Compound & System & Functional & Remark & Result \\
\hline
ion-pair production in the gas phase (e + SbCl2I → SbCl2⁺ + I⁻ + e) & - & r2SCAN-D4//ωB97X-D3(BJ) & not checked against measurements & thermochemical threshold E_th(0 K) 7.49 eV \\
the (101)[010] symmetric tilt grain boundary in C11b WSi2 & pulled along its normal at 0 K with the lateral lattice held, 24-site bicrystal 3.2 Å across at its narrowest with boundaries 12 Å apart, 450 eV cutoff, strain counted from the clean bicrystal's length, tension positive & DFT (PBEsol) & not fully relaxed & stress along the loading direction at 15.75% strain 23.9 GPa; stress along the loading direction at 16.5% strain 26.9 GPa; stress along the loading direction at 18% strain 24.6 GPa \\
InGaZnO4 in the amorphous phase & O atom (bonded to 1 In, 2 Ga and 1 Zn; 2.94 Å from the defect) at an O vacancy holding two H (charge +2; as one H on metal and a hydroxyl; the missing O was bonded to 3 In and 1 Ga; nearest metals In at 2.1 Å, In at 2.2 Å, Ga at 2.3 Å, In at 2.4 Å and Ga at 3.4 Å) & LAK on r2SCAN geometries & such values missed their lab check; a learned potential made the glass; the sign means little, as η is near 1 & NQCC C_Q for ¹⁷O -1.07 MHz \\
2-atom W cluster on bare bixbyite In2O3(111) & lowest energy found, reactions with the surface allowed & HSE06+D3(BJ)//r2SCAN+rVV10 & the same calculation in r2SCAN+rVV10 missed its lab check; it reacts with the surface, and a lower structure may well be missing; the program warned about an electronic state & energy released per atom when isolated adatoms aggregate into the cluster (positive if exothermic) -0.05 eV; binding energy per atom relative to free atoms (positive = bound) 6.60 eV \\
freestanding HfO2 membrane with (111) faces and 5 cation layers, derived from the polar oIII polymorph (Pca2_1) & polar c axis, coverage of 1 H2O per 45 Å² on each face & one-shot HSE06 on r2SCAN+rVV10 orbitals and geometries & this method missed its lab check; sensitive to the arrangement of H; the k-mesh can miss a band edge & bulk-referenced ionization potential of the positively polarized surface 7.05 eV; bulk-referenced ionization potential of the negatively polarized surface 9.10 eV \\
P42/nmc tetragonal ZrO2 containing 6.25% germanium on the metal sites & in-plane lattice fixed to the polar phase's (001) plane at +2% biaxial strain, most stable orientation of this phase, one Zr30Ge2O64 special quasirandom structure & DFT (PBEsol) & not checked against measurements; the tetragonal cell is distorted, and is tetragonal only on average & pseudocubic lattice parameter, shortest axis 5.046 Å; intermediate axis length of the pseudocubic unit cell 5.133 Å; maximum pseudocubic lattice parameter 5.385 Å \\
oxygen vacancy near the a-HfO2/a-Al2O3 interface & distance to interface 2 = 5.1 Å, in a-Al2O3, Al coordination number 3 & DFT (r2SCAN) & one site in one model; a metastable level in HSE06; not converged with the cell's size; a lower structure may be missing; the same calculation in HSE06 missed its lab check & (+2/+1) charge transition level above the a-HfO2 VBM 2.86 eV \\
NaCl-type MgO & (111) film clamped to the lattice of TiN, space group R-3m, pseudocubic axes a ≤ b ≤ c & DFT-LDA & not checked against measurements; functionals give different space groups & unit-cell edge length a 4.168 Å; lattice parameter b 4.168 Å; unit cell parameter c 4.168 Å; volume per f.u. 18.10 Å3; largest absolute difference between a cell angle and 90° 0.2 ° \\